When unstrained SiO2 (amorphous, vitreous silica) is measured, the thermal conductivity is 1.38 W/(m K) (298 K). When unstrained SiO2 (quartz, P3121) is measured, the thermal conductivity is 0.0621 W/(cm K), or 6.21 W/(m K) (single crystal, in the basal plane, 300 K, recommended values, high purity) and the thermal conductivity is 13 W/(m K) (single crystal, along c, approximate value). Within PET-MAD-S 1.6+D3(BJ) (machine-learned potential), beta-cristobalite silica in I-42d, No. 122 (-1% uniaxial strain along [110]) is found to have an average κ_L at 300 K of 12.09 W/mK, a phonon thermal conductivity κ_ph in the plane normal to c at 300 K of 12.62 W/mK, a lattice thermal conductivity κ_L along c at 300 K of 11.03 W/mK and a directionally averaged lattice thermal conductivity at 300 K without isotope scattering of 12.11 W/mK.